Computed values

crystal & method & remark & Schottky barrier to the conduction band [eV] & Schottky barrier to the valence band [eV] & lab value \\
\hline
Pd(111)/SiO$_2$(101) [P4$_1$2$_1$2] Schottky contact & r2SCAN+rVV10 with HSE06 band edges & this method failed a lab check: a barrier's change between two metals on one substrate & 3.70 & 3.86 & Pd on SiO2 (amorphous): Schottky barrier for electrons = 4.2 eV (film) \\
ScSb(100)/Ca$_4$P$_2$O(001) Schottky contact & r2SCAN+rVV10 with HSE06 band edges & this method failed a lab check: a barrier's change between two metals on one substrate & 1.24 & 0.796 & - \\
Nb(111)/cubic HfO$_2$(111) Schottky contact & r2SCAN+rVV10 with HSE06 band edges & this method failed a lab check: a barrier's change between two metals on one substrate & 1.32 & 4.11 & - \\
LaBi(100)/RuGe(100) Schottky contact & r2SCAN+rVV10 with HSE06 band edges & this method failed a lab check: a barrier's change between two metals on one substrate & 0.344 & 0.206 & - \\
P-31c Ti3O(10-10) on Pna21 ZnSiN2(100) & r2SCAN+rVV10 with HSE06 band edges & this method failed a lab check: a barrier's change between two metals on one substrate & 1.53 & 3.35 & - \\
Tl/AlSb(001) metal-semiconductor junction & r2SCAN with HSE06 band edges & this method failed a lab check: a barrier's change between two contacts on one III–V crystal; this method failed a lab check: a barrier's change between two nitrides or other such compounds on Si or Ge & 1.16 & 0.411 & - \\
Hf on BeTe(001) & r2SCAN with HSE06 band edges & this method failed a lab check: a barrier's change between two contacts on one III–V crystal; this method failed a lab check: a barrier's change between two nitrides or other such compounds on Si or Ge & 1.02 & 1.39 & - \\
LaSe(100)/SrS(100) Schottky contact & r2SCAN+rVV10 with HSE06 band edges & this method failed a lab check: a barrier's change between two metals on one substrate & 0.276 & 3.14 & - \\
NbSi2 on ZnTe(001) & r2SCAN with HSE06 band edges & this method failed a lab check: a barrier's change between two contacts on one III–V crystal; this method failed a lab check: a barrier's change between two nitrides or other such compounds on Si or Ge & 1.39 & 0.572 & - \\
TaN(10$\bar{1}$1) [P$\bar{6}$m2]/BaSe$_3$(100) Schottky contact, coincidence cell 4 & r2SCAN+rVV10 with HSE06 band edges & this method failed a lab check: a barrier's change between two metals on one substrate & 1.45 & 0.412 & - \\
Nb(100)/LaN(100) Schottky contact & r2SCAN+rVV10 with HSE06 band edges & this method failed a lab check: a barrier's change between two metals on one substrate & -0.463 & 1.10 & - \\
tetragonal YSi$_2$(001)/Cu$_2$CdGeSe$_4$(001) Schottky contact & r2SCAN+rVV10 with HSE06 band edges & this method failed a lab check: a barrier's change between two metals on one substrate & 0.0491 & 0.779 & - \\